| Crystal | Symmetry | Theory | Shortest Ca–P distance [angstrom] | Shortest Eu–P distance [angstrom] | Shortest Ca–Br distance [angstrom] |
|---|---|---|---|---|---|
| EuCaPBr | No. 160 | r²SCAN+rVV10 | 2.84 | 2.90 | 3.17 |